When cubic C3 Mg1 Nb3 in I4_132, No. 214 is calculated with r²SCAN, the density is 6.26 g/cm³, the cohesive energy is 6.58 eV/atom and the states at Fermi level is 0.286 per eV per atom.
We ran r²SCAN on orthorhombic Ca1 La1 N8 Ta4 in Amm2, No. 38 and found that its density is 9.94 g/cm³, its energy above competing phases is -4 meV/atom, its cohesive energy is 6.85 eV/atom and its states at Fermi level is 0.07 per eV per atom.